First-principles data

- Sr2GeSe4(010) covered by AlB2-type YSi2(10-10): r²SCAN+rVV10 with HSE06 band edges (remark: this method failed a lab check: a barrier's change between two metals on one substrate) φ_Bn 1.45 eV, φ_Bp 1.19 eV
- YIr2 contact to 6H-SiC(000-1): r²SCAN with HSE06 band edges (remark: this method failed its lab check) φ_Bn 0.96 eV, φ_Bp 1.94 eV
- platinum substitution for scandium at the ScSi(010)/Si(001) interface, 1.69×10¹⁴ cm⁻²: r2SCAN (remark: another sort of site lies lower; the Fermi level reaches a band edge; an idealized interface; this method failed its lab check) n-type Schottky barrier Φ_Bn 0.07 eV, hole Schottky barrier height 0.71 eV
- Pmmn Cu3Sn(021) on Fm-3m SrSe(100): r²SCAN+rVV10 with HSE06 band edges (remark: this method failed a lab check: a barrier's change between two metals on one substrate) φ_Bn 1.10 eV, φ_Bp 1.84 eV
- Lu contact to InAlP2(110): r²SCAN with HSE06 band edges (remark: this method failed a lab check: a barrier's change between two contacts on one III–V crystal; this method failed a lab check: a barrier's change between two nitrides or other such compounds on Si or Ge) φ_Bn 0.81 eV, φ_Bp 1.42 eV
- Hf contact to GaP(001): r²SCAN with HSE06 band edges (remark: this method failed a lab check: a barrier's change between two contacts on one III–V crystal; this method failed a lab check: a barrier's change between two nitrides or other such compounds on Si or Ge) φ_Bn 1.17 eV, φ_Bp 1.06 eV
- V2C contact to AlN(000-1): r²SCAN with HSE06 band edges (remark: this method failed its lab check) φ_Bn 2.27 eV, φ_Bp 3.34 eV
- CuAl2 contact to diamond(001): r²SCAN with HSE06 band edges (remark: this method failed its lab check) φ_Bn 4.68 eV, φ_Bp 0.62 eV
- Mg2PN3(100) covered by Al(100): r²SCAN+rVV10 with HSE06 band edges (remark: this method failed a lab check: a barrier's change between two metals on one substrate) φ_Bn 2.59 eV, φ_Bp 2.56 eV
- Y2Si2O7(110) (thortveitite structure)/Ir(001) interface: r²SCAN+rVV10 with HSE06 band edges φ_Bn 2.93 eV
- Nd2O2S(0001) covered by V3Sb(111): r²SCAN+rVV10 with HSE06 band edges (remark: this method failed a lab check: a barrier's change between two metals on one substrate; 4f levels left out) φ_Bn 0.92 eV, φ_Bp 2.97 eV
- P42/nmc Nb4O5(201) on P42/mnm MgF2(110): r²SCAN+rVV10 with HSE06 band edges (remark: this method failed a lab check: a barrier's change between two metals on one substrate) φ_Bn 2.51 eV, φ_Bp 7.12 eV
- Nb3Pt contact to c-BN(001): r²SCAN with HSE06 band edges (remark: this method failed its lab check) φ_Bn 3.62 eV, φ_Bp 2.16 eV
- Ta2B on AlAs(001): r²SCAN with HSE06 band edges (remark: this method failed its lab check) φ_Bn 0.73 eV, φ_Bp 1.27 eV
- B6O(0001) covered by Tl(0001): r²SCAN+rVV10 with HSE06 band edges (remark: this method failed a lab check: a barrier's change between two metals on one substrate) φ_Bn 0.57 eV, φ_Bp 2.24 eV
- amorphous Hf0.1Si0.9O2 gate dielectric on 4H-SiC: r²SCAN with hybrid band edges (remark: a learned potential made the glass; this method failed a lab check: barrier for electrons) CBO (Hf0.1Si0.9O2 relative to 4H-SiC) 2.43 eV
- P-3m1 PtTe2(0001) on P-421m BaSe3(101): r²SCAN+rVV10 with HSE06 band edges (remark: this method failed a lab check: a barrier's change between two metals on one substrate) φ_Bn 0.86 eV, φ_Bp 1.00 eV
- TiZn3 on In2AsP(001): r²SCAN with HSE06 band edges (remark: this method failed its lab check) φ_Bn 0.05 eV, φ_Bp 0.70 eV
- InGaO3(0001) covered by Ni(111): r²SCAN+rVV10 with HSE06 band edges (remark: this method failed a lab check: a barrier's change between two metals on one substrate) φ_Bn 1.10 eV, φ_Bp 2.20 eV
- TiNi on Ge(111): r²SCAN with HSE06 band edges (remark: this method failed its lab check) φ_Bn 0.44 eV, φ_Bp 0.22 eV
- SrZrN2(10-14) covered by Ni3Se2(01-12): r²SCAN+rVV10 with HSE06 band edges (remark: this method failed a lab check: a barrier's change between two metals on one substrate) φ_Bn 0.82 eV, φ_Bp 0.33 eV
- Pd2B contact to ZnO(000-1): r²SCAN with HSE06 band edges (remark: this method failed its lab check) φ_Bn -0.15 eV, φ_Bp 2.65 eV
- RuGa2(001) covered by Ca(111): r²SCAN+rVV10 with HSE06 band edges (remark: this method failed a lab check: a barrier's change between two metals on one substrate) φ_Bn 0.94 eV, φ_Bp -0.35 eV
- substitutional As at the Ag(111)/Si(111) interface, on the Si site, 1.95×10¹⁴ cm⁻²: HSE06 (remark: an idealized interface; the same calculation in r2SCAN failed its lab check) n-type Schottky barrier Φ_Bn 0.72 eV, hole Schottky barrier height 0.43 eV
- MoSe2(0001) covered by MoC(11-20): r²SCAN+rVV10 with HSE06 band edges (remark: this method failed a lab check: a barrier's change between two metals on one substrate) φ_Bn 0.40 eV, φ_Bp 1.00 eV
- amorphous Ge2Sc2O7 on Si: r²SCAN with hybrid band edges (remark: a learned potential made the glass; this method failed its lab check) CBO (Ge2Sc2O7 relative to Si) 1.202 eV, VBO (barrier for holes) 3.672 eV
- ErH2 contact to AlN(10-10): r²SCAN with HSE06 band edges (remark: this method failed its lab check; 4f levels left out) φ_Bn 2.24 eV, φ_Bp 3.37 eV
- TiCu2Al contact to CdTe(001): r²SCAN with HSE06 band edges (remark: this method failed its lab check) φ_Bn 0.43 eV, φ_Bp 0.81 eV
- CsHgF3(100) covered by NbSe3(001): r²SCAN+rVV10 with HSE06 band edges (remark: this method failed a lab check: a barrier's change between two metals on one substrate) φ_Bn 0.35 eV, φ_Bp 1.98 eV
- ZnSb2O6(101) covered by Cu3Al(100): r²SCAN+rVV10 with HSE06 band edges (remark: this method failed a lab check: a barrier's change between two metals on one substrate) φ_Bn -0.26 eV, φ_Bp 3.07 eV
- In2Ge2O7(110) covered by Ti2AlC(0001): r²SCAN+rVV10 with HSE06 band edges (remark: this method failed a lab check: a barrier's change between two metals on one substrate) φ_Bn -0.37 eV, φ_Bp 4.24 eV
- VPd3 contact to Ge(110): r²SCAN with HSE06 band edges (remark: this method failed its lab check) φ_Bn 0.62 eV, φ_Bp 0.03 eV